Simulation summary

* Ca2 Ga1 Ge4 Zn3 in C222: SG4 DOS near EF (about ±0.4 eV) 0.238 states/eV per atom
* Ga1 H1 K1 P1 in P3m1: MACE-MPA-0 (machine-learned potential) bulk modulus 39 GPa
* ordered CsK0.5Rb0.5As3 in Fmm2: hybrid DFT (HSE06) formation energy -0.48 eV per atom
* Li2TlCl3 in Immm, (010) surface, 5.1 Å film: DFT-PBEsol E_surf 0.11 J/m2
* Fe1 Ge1 Sc1 in I4/mmm: SevenNet-0 (machine-learned potential) (remark: doubtful: it relaxed to a cell whose proportions differ from the given one's by over 8%) bulk modulus 94 GPa
* Au3 Pd12 Sb1 in P4/mmm, neutral Vac_Pd (site 4 of 5), cell size N_atoms = 32: GAM DOS near EF (about ±0.4 eV) 1.039 states/eV per atom
* Mg1 Pd14 Sb1 in P4/mmm, Pt_Pd (site 1 of 5), 1 of 28 replaced: r2SCAN+SOC DOS near EF (about ±0.4 eV) 1.087 states/eV per atom
* Co3 Ni2 Pd5 in P3m1, Ag_Ni (site 1 of 2), with 25% silver: DFT-PBEsol length of lattice vector a 2.660 Å, c-axis length 21.27 Å, ⟨dNN⟩ (dopant site, 12-fold coordination) 2.719 Å, volumetric strain based on volume per atom 2.285 %
* Au1 Ca2 Pt1 in P4/mmm: DFT-PBEsol (remark: doubtful) DOS near EF (about ±0.2 eV) 0.412 states/eV per atom
* Ba4 Ca3 Mg1 in P4/mmm: DFT-PBEsol DOS near EF (about ±0.4 eV) 1.416 states/eV per atom
* Hg4Zn3Te7 in Cm, Cu substituting for Hg (site 4 of 4), 1 in 12: DFT-PBEsol substitution energy 0.25 eV
* Rh8 Sn1 in I4/mmm, (110) facet, thickness t = 11.5 Å: optB86b-vdW (remark: doubtful: it includes the strain energy of another functional's geometry) E_surf 2.75 J/m2